DFT results

r2SCAN gives the complex formed by a H interstitial defect and Si replacing Ga in zinc-blende GaP (space group No. 216) (charge 0, C3v symmetry, local vibrational mode: the 3rd highest of 4, 2-fold degenerate) a proportion of the vibrational mode's kinetic energy localised on the silicon of the defect of 0.56, a kinetic energy fraction of the mode localised on the largest contributor of the 3 P neighbours at 2.29 Å from the defect Si of 0.14, a fraction of the mode's kinetic energy on a P atom 2.29 Å from the defect's Si atom (2nd largest fraction among 3 such atoms) of 0.13 and a mode KE fraction on one P at 2.29 Å from defect Si (3rd highest of 3 values) of 0.13.

r2SCAN predicts that Be segregated to the coincidence interface between Cu(111) and Ru(0001) (most compressed Cu site substituted, 0.72 nm² of interface per solute atom, supercell of 13:12 surface unit cells, rotated 16.1°, strain on Ru -2.7% and -2.7%) (remark: not checked against measurements; an idealized interface, with no sites tried inside the Ru) has a solute segregation energy, referenced to a substitutional site in bulk Cu (negative values favour segregation) of -0.03 eV.

HISS predicts that H interstitial near the o-HfO₂(100)/a-Al₂O₃ interface (3.6 Å from interface 1 in a-Al₂O₃, bonded to 1 O for q = +1 and to 2 Al for q = -1) (remark: one site in one model; includes a wider rearrangement of the stack; the same calculation in HSE06 missed its lab check) has a disproportionation energy U_eff for 2 D^q → D^(q+1) + D^(q−1), q = 0 of -3.29 eV.

r²SCAN+rVV10 predicts that the reaction La-O + CH3OH → La-OCH3 + H-O of one molecule with one La-O bond in a-LaAlO₃ (one La–O bond (2.45 Å, chosen for a low saddle-point energy), La under attack 7-fold coordinated by O, leaving O shared by 1 Al and 2 La at 96° and 122° to the bond) (remark: a learned potential made the glass; other bonds change too; the molecule falls apart with no barrier; the attacked bond doesn't fully break; includes a lasting rearrangement of the glass) has a ΔZPE of reaction (vs. free molecule + bare glass) of 0.07 eV.

ωB97M(2) with measured sublimation enthalpies predicts that the reaction Ru(acac)3(g) + BH3(g) → Ru(s) + BH2OC(CH3)(CHC(CH3)(O))(g) + 1/5 CHCCHCO(g) + 2.433 CH3CHCH2(g) + 19/10 CO2(g) (acac: acetylacetonate) (remark: the same calculation in ωB97M-V missed its lab check) has a reaction enthalpy ΔH at T = 298 K of -1.37 eV.

HSE06 ΔSCF on r²SCAN+rVV10 geometries gives a surface Hf atom (bonded to 6 O and H; 1.2 Å below the adsorbate-free surface's top heavy atom) beside intact adsorbed Si2H6 on clean (001)-oriented monoclinic HfO₂ surface (adsorbed at an areal density of 0.95/nm²) (remark: its lab check passed, but had no case like this; the surface is metastable, as it has a lower form; its calibration, in a metal, may not carry over; at best metastable, as a reacted form is lower; a bond of the surface opens; less sure for a transition metal in a compound) a Hf 4f7/2 core ionization energy (relative to the vacuum level of the surface with no adsorbate, calibrated using one experimental peak) of 22.11 eV.

DD-RSH-CAM gives a Mo interstitial defect in AlGaSb₂ (space group No. 115) (alloy with an ordered atomic arrangement) (remark: a lower state may be missing; spin-orbit coupling matters here, and is left out; less sure for a partly filled d or f shell; a charge may not be stable; this method missed its lab check) an E(2+/+) - E_VBM of 0.10 eV and an E_CBM - E(2+/+) of 1.06 eV.

PBEsol gives a single Pt adatom on Ir(111) under 1.5% of biaxial compression (remark: the same calculation in r2SCAN+rVV10 missed its lab check on metal adatoms) an adsorption energy relative to the free atom (negative = bound) of -5.358 eV.

rev-vdW-DF2//r²SCAN+rVV10 predicts that the reaction H* + H* → H2(g) (recombinative desorption; both atoms leave one Si atom) with both atoms from the first of two neighbouring top atoms that aren't dimerised (SiH-H and SiH-H) on H-covered Si(001)-2×1, strained by −1.5% in its plane (in-plane supercell area 2.29 nm²) (remark: r2SCAN+rVV10 missed its lab check on barriers; a higher saddle may lie on the way; includes a rearrangement after desorption) has an overall reaction barrier, maximum energy rise from any state to a subsequent state, including product desorption of 1.76 eV.

r²SCAN on PBEsol geometries predicts that interstitial He at the 1/2⟨110⟩ edge dislocation in Au (space group Fm-3m) (Burgers vector 1/2⟨110⟩, line along ⟨112⟩, glide plane (111), one defect per 10.0 Å of line) (remark: this method missed its lab check in other metals) has a defect–dislocation interaction energy, with attraction counted as positive of 1.21 eV.

r²SCAN+rVV10 on r²SCAN geometries gives an extra Co atom in amorphous La2Hf2O7 (charge 0, mean over cells' lowest sites) (remark: not checked against measurements; a learned potential made the glass; the glass settled further in some cells) a formation energy in the Co-rich limit (bulk Co reference) of 2.16 eV and a solution energy relative to a free cobalt atom of -2.73 eV.

PBEsol gives the band of the symmetric N-H stretch of NH2 bonded to N and Ru (one mode per cell) at the reacting site after the step O-Ru(EtCp)* + N2H4 → O-Ru(NHNH2)* + EtCpH (earlier: Ru(EtCp)(dmpd) binds at O-H and loses dmpd as Hdmpd; dmpd = 2,4-dimethylpentadienyl) on α-cristobalite SiO2(101) with 4.9 single silanols per nm² (1.6 nm² cell) (remark: not checked against measurements; the product may have lower forms) an integrated IR absorption intensity per cell, polarised along the surface normal of 1.9 km/mol.

optB86b-vdW predicts that a MoSe₂ multilayer with 3 layers ordered AbA, BaB, AbA from bottom to top (stacking order: bottom → top, anions: uppercase) (remark: not checked against measurements; sensitive to the choice of valence shells) has a binding energy per interface between layers of 25.32 meV/Å².

PBEsol on rescaled r²SCAN geometries gives a free-standing (100) nanofilm (thickness 0.23 nm) of HfN (space group No. 225) (number of atomic layers N = 1) (remark: this method missed its lab check on elements' work functions) a work function of 4.03 eV.

harmonic transition-state theory on rev-vdW-DF2 gives the reaction Al(CH2CHCH2)(N(CH3)2)2* → Al(N(CH3)2)2* + CH2CHCH2* on Al-terminated Ni2Al3(10-11) (remark: this method missed its lab check on barriers; the barrier may be too low, as DFT didn't follow the whole path; the barrier may be far too high, as the path may not begin at the reactant's lowest pose) a log10(kf/s⁻¹) at 200 °C of 6.8, a log10(kf/s⁻¹) at 300 °C of 8.0, a log10(kf/s⁻¹) at 400 °C of 8.9, a log10 of the reverse rate constant in s⁻¹ at 300 °C, per site at unit coverages of 4.1 and a reactive sticking coefficient at 300 °C (log10) of 0.0.

r2SCAN gives an In atom (bonded to 5 O and 1 H; to 6 O without the defect; 1.91 Å from the defect) at an O vacancy with one H 3.6 Å away (charge -1; as H on metal; the missing O was bonded to 2 In and 1 Zn; the metals nearest to the vacant site are In at 1.6 Å, In at 2.1 Å, In at 2.2 Å, Zn at 2.6 Å and Zn at 3.1 Å) in In-Ga-Zn oxide (amorphous, 3:1:1 metal atomic ratio) (remark: not checked against measurements; a learned potential made the glass; it may ionize in a larger cell; metals trap two of the electrons, and in HSE06 such forms are almost never as stable as charge +1; without the cell's charged background, about 0.2 eV higher per unit of positive charge; with the core hole its sign may differ) an initial-state indium 1s core-electron binding energy minus its mean value in the film without defects of 0.24 eV and a defect-induced initial-state shift in the In 1s binding energy of the same atom of 0.31 eV.

PBEsol (partly with r²SCAN force constants) + T-matrix and Boltzmann transport predicts that Se replacing O in bixbyite In₂O₃ (space group No. 206) (net charge +4, off-centre Se in the optimised geometry, akin to an interstitial with an adjacent vacancy, scattering by mobile carriers omitted) (remark: the same calculation in r2SCAN missed its lab check on dopants that give free carriers; the defect's scattering is probably a little low; rough, as it's largely extrapolated to long waves) has a lattice thermal conductivity κL (300 K, 1e21 defects/cm³) of 3.19 W/mK.

PBE0-D3(BJ) on r²SCAN+rVV10 geometries predicts that one Kr atom in a-GeSe₂ (one amorphous cell, at the diffusion path's bottleneck, nearest atom 2 Å from its center in the gas-free matrix, minimum penetrant–matrix distance Kr–Se 3.25 Å) (remark: not checked against measurements; a learned potential made the glass; one of the path's saddles is unconfirmed, so the barrier may be too low) has an Ea for permeation (highest transition state on the easiest route through the glass vs. the free gas) of 0.87 eV and a migration energy Em (deepest site to the peak of the lowest-barrier path across the glass) of 1.07 eV.

HSE06 on r²SCAN geometries gives an In atom (bonded to 6 O; 3.60 Å from the defect) at an O vacancy with one H 2.3 Å away (charge -1; as H on metal; the missing O was bonded to 4 In; the metals nearest to the vacant site are Ga at 1.6 Å, In at 2.2 Å, In at 2.3 Å, In at 2.6 Å and In at 3.7 Å) in amorphous In-Ga oxide (In:Ga = 3:1) (remark: such values missed their lab check, which had only other elements; a learned potential made the glass; it may ionize in a larger cell; metals trap two of the electrons, and in HSE06 such forms are almost never as stable as charge +1) a C_Q (e²qQ/h) of ¹¹⁵In of 217 MHz.

r²SCAN+rVV10 on r²SCAN geometries gives the recoil ejection of Ge from the surface of bare Ge(111), with adatoms and rest atoms (2×2) (kick along the outward normal to the outermost Ge, 4 Ge-Ge bonds to the surface, 1.66 nm² cell at 0 K) (remark: the same calculation in r2SCAN missed its lab check on differences between elements' cohesive energies) a frozen-geometry removal energy E_rem of neutral Ge of 5.07 eV.

HSE06 predicts that vanadium replacing Zn in wurtzite ZnO (charge +1, spin 1, about C3v symmetry, nucleus: V with 4 O at 1.91 to 1.92 Å, part of the defect and with the most spin) (remark: transition-metal guests' couplings missed their lab check; the orbital term is left out, and may be large) has a smallest-magnitude principal value of the ⁵¹V hyperfine tensor of -99.9 MHz, a principal ⁵¹V hyperfine coupling constant of intermediate magnitude of -121 MHz, an A(⁵¹V) principal value (largest in magnitude) of -121 MHz and a core-polarization contribution to the isotropic ⁵¹V hyperfine coupling constant of -232 MHz.

LAK on r²SCAN geometries predicts that a Zn atom (bonded to 4 O; 3.87 Å from the defect) at interstitial H (charge -1; as a hydroxyl; nearest metals Zn at 2.3 Å, Zn at 2.4 Å, Ga at 2.6 Å, Zn at 2.9 Å and Ga at 2.9 Å) in amorphous GaZnO_x (Ga/Zn = 1/1) (remark: such values missed their lab check; a learned potential made the glass; metals trap two of the electrons; includes a lasting rearrangement of the glass) has a ⁶⁷Zn quadrupolar coupling constant C_Q of 13.1 MHz.

r²SCAN+rVV10 gives rock salt-type GaN:Sr,Zr (4.17% Sr, 4.17% Zr, relative to all cations) (zero stress, one Ga₄₄Sr₂Zr₂N₄₈ special quasirandom structure (SQS)) (remark: not checked against measurements) an a of 4.285 Å.

r²SCAN ΔSCF on HSE06 geometries predicts that a Ga atom (bonded to 1 O at 2.26 Å and 2 As at 2.58 to 2.65 Å; 0.0 Å from the defect's centre; 0.2 Å into the GaAs from the interface) at a Ga dangling bond (backed by two As and one O) (charge -1; 0.2 Å into the GaAs from the interface) in a stack of Al₂O₃ on GaAs(001) (Ga-term.) (remark: atoms' shifts narrowly missed their lab check; one small model of the interface; includes a wider rearrangement of the stack) has a ΔBE (Ga 2p, same atom, with defect minus without) of -0.76 eV.